Computed values

| crystal | symmetry | functional | theoretical E_g (direct) [eV] | mass density [g/cm^3] | decomposition energy ΔE_d (compound minus competing phases) [meV per atom] |
|---|---|---|---|---|---|
| SnInSbO6 | P312 | HSE06 | 3.21 | 6.84 | 51 |